formula; system; functional; remark; result
adlayer of tmeda on Al-terminated NiAl(100); 1.49 nm² cell, tmeda: tetramethylethylenediamine; RPBE//rev-vdW-DF2; "not checked against measurements; at best metastable in rev-vdW-DF2; a forced packing, past saturation"; mean adsorption energy per adsorbate (negative if bound) (3.3 per nm²) 0.83 eV
an adlayer of cod on Al/Cu-terminated η2-CuAl(001) (axes b < c < a); 1.48 nm² cell, cod: 1,5-cyclooctadiene; r2SCAN+rVV10//rev-vdW-DF2; "not checked against measurements; may be too high, as it was run without spin"; "mean adsorption energy per adsorbate (negative if bound) (0.7 per nm²) -1.39 eV; mean adsorption energy per adsorbate (negative if bound) (1.4 per nm²) -1.36 eV; mean adsorption energy per adsorbate (negative if bound) (2.0 per nm²) -1.31 eV; mean adsorption energy per adsorbate (negative if bound) (2.7 per nm²) -1.19 eV"